Within rev-vdW-DF2, Al(C2H5)2(acac) adsorbed on Al-terminated NiAl(100) (acac: acetylacetonate) (remark: this method missed its lab check on binding energies) is found to have an adsorption Gibbs free energy ΔG_ads(T, p) at T = 200 °C and p = 10 Pa, harmonic approximation of -1.64 eV, an adsorption Gibbs free energy ΔG_ads(T, p) at T = 300 °C and p = 10 Pa, harmonic approximation of -1.31 eV and an adsorption Gibbs free energy ΔG_ads(T, p) at T = 400 °C and p = 10 Pa, harmonic approximation of -0.98 eV. Zn(C2H5)2 adsorbed on W(110) was studied in r2SCAN+rVV10//rev-vdW-DF2 (remark: the same calculation in rev-vdW-DF2 missed its lab check on binding energies; some starts fell apart, so it may be short-lived), where its adsorption Gibbs free energy ΔG_ads(T, p) at T = 200 °C and p = 10 Pa, harmonic approximation equals -0.96 eV, its adsorption Gibbs free energy ΔG_ads(T, p) at T = 300 °C and p = 10 Pa, harmonic approximation equals -0.69 eV and its adsorption Gibbs free energy ΔG_ads(T, p) at T = 400 °C and p = 10 Pa, harmonic approximation equals -0.43 eV. adsorbed CH3OH on the Al/Cu-terminated (001) facet of the η2 phase of CuAl (lattice parameters a > c > b) was studied in rev-vdW-DF2 (remark: this method missed its lab check on binding energies), where its adsorption Gibbs free energy ΔG_ads(T, p) at T = 200 °C and p = 10 Pa, harmonic approximation equals 0.21 eV, its adsorption Gibbs free energy ΔG_ads(T, p) at T = 300 °C and p = 10 Pa, harmonic approximation equals 0.44 eV and its adsorption Gibbs free energy ΔG_ads(T, p) at T = 400 °C and p = 10 Pa, harmonic approximation equals 0.67 eV. SiI2/MoSi2(110) (tetragonal phase, Mo/Si-terminated) was studied in r2SCAN+rVV10//rev-vdW-DF2 (remark: the same calculation in rev-vdW-DF2 missed its lab check on binding energies; some starts fell apart, so it may be short-lived), where its adsorption Gibbs free energy ΔG_ads(T, p) at T = 200 °C and p = 10 Pa, harmonic approximation equals -2.13 eV, its adsorption Gibbs free energy ΔG_ads(T, p) at T = 300 °C and p = 10 Pa, harmonic approximation equals -1.86 eV and its adsorption Gibbs free energy ΔG_ads(T, p) at T = 400 °C and p = 10 Pa, harmonic approximation equals -1.60 eV. Within optB88-vdW//rev-vdW-DF2, CpH adsorbed on Al-terminated Ni2Al3(10-11) (remark: the same calculation in rev-vdW-DF2 missed its lab check on binding energies) is found to have an adsorption Gibbs free energy ΔG_ads(T, p) at T = 200 °C and p = 10 Pa, harmonic approximation of -0.65 eV, an adsorption Gibbs free energy ΔG_ads(T, p) at T = 300 °C and p = 10 Pa, harmonic approximation of -0.37 eV and an adsorption Gibbs free energy ΔG_ads(T, p) at T = 400 °C and p = 10 Pa, harmonic approximation of -0.10 eV. Al(dmap)I2 adsorbed on Al/Cu-terminated θ-CuAl2(101) (dmap: 1-dimethylamino-2-propoxide) was studied in optB88-vdW//rev-vdW-DF2 (remark: the same calculation in rev-vdW-DF2 missed its lab check on binding energies; some starts fell apart, so it may be short-lived), where its adsorption Gibbs free energy ΔG_ads(T, p) at T = 200 °C and p = 10 Pa, harmonic approximation equals -0.16 eV, its adsorption Gibbs free energy ΔG_ads(T, p) at T = 300 °C and p = 10 Pa, harmonic approximation equals 0.14 eV and its adsorption Gibbs free energy ΔG_ads(T, p) at T = 400 °C and p = 10 Pa, harmonic approximation equals 0.43 eV. Within r2SCAN+rVV10//rev-vdW-DF2, cyclo[C(CH2CH3)(SiI3)CHCHCHCH] adsorbed on Ni/Si-terminated NiSi(010) (axes b < a < c) (remark: the same calculation in rev-vdW-DF2 missed its lab check on binding energies) is found to have an adsorption Gibbs free energy ΔG_ads(T, p) at T = 200 °C and p = 10 Pa, harmonic approximation of -0.88 eV, an adsorption Gibbs free energy ΔG_ads(T, p) at T = 300 °C and p = 10 Pa, harmonic approximation of -0.54 eV and an adsorption Gibbs free energy ΔG_ads(T, p) at T = 400 °C and p = 10 Pa, harmonic approximation of -0.20 eV. Within r2SCAN+rVV10//rev-vdW-DF2, SiCl3I adsorbed on Ti5Si3(0001) exposing both Si and Ti atoms (remark: the same calculation in rev-vdW-DF2 missed its lab check on binding energies; run without spin, with rev-vdW-DF2's change with spin added; the program warned about an electronic state) is found to have an adsorption Gibbs free energy ΔG_ads(T, p) at T = 200 °C and p = 10 Pa, harmonic approximation of -1.28 eV, an adsorption Gibbs free energy ΔG_ads(T, p) at T = 300 °C and p = 10 Pa, harmonic approximation of -1.02 eV and an adsorption Gibbs free energy ΔG_ads(T, p) at T = 400 °C and p = 10 Pa, harmonic approximation of -0.76 eV. HBr adsorbed on Si-terminated HfSi(210) (axes b < c < a) was studied in optB88-vdW//rev-vdW-DF2 (remark: the same calculation in rev-vdW-DF2 missed its lab check on binding energies), where its adsorption Gibbs free energy ΔG_ads(T, p) at T = 200 °C and p = 10 Pa, harmonic approximation equals 0.43 eV, its adsorption Gibbs free energy ΔG_ads(T, p) at T = 300 °C and p = 10 Pa, harmonic approximation equals 0.64 eV and its adsorption Gibbs free energy ΔG_ads(T, p) at T = 400 °C and p = 10 Pa, harmonic approximation equals 0.85 eV. the CHCOH/Rh(100) adsorption system was studied in r2SCAN+rVV10//rev-vdW-DF2 (remark: the same calculation in rev-vdW-DF2 missed its lab check on binding energies), where its adsorption Gibbs free energy ΔG_ads(T, p) at T = 200 °C and p = 10 Pa, harmonic approximation equals -2.98 eV, its adsorption Gibbs free energy ΔG_ads(T, p) at T = 300 °C and p = 10 Pa, harmonic approximation equals -2.70 eV and its adsorption Gibbs free energy ΔG_ads(T, p) at T = 400 °C and p = 10 Pa, harmonic approximation equals -2.42 eV. Al(CH3)I2 adsorbed on Al-terminated D023-ZrAl3(110) was studied in RPBE//rev-vdW-DF2 (remark: the same calculation in rev-vdW-DF2 missed its lab check on binding energies; some starts fell apart, so it may be short-lived), where its adsorption Gibbs free energy ΔG_ads(T, p) at T = 200 °C and p = 10 Pa, harmonic approximation equals 0.39 eV, its adsorption Gibbs free energy ΔG_ads(T, p) at T = 300 °C and p = 10 Pa, harmonic approximation equals 0.67 eV and its adsorption Gibbs free energy ΔG_ads(T, p) at T = 400 °C and p = 10 Pa, harmonic approximation equals 0.95 eV.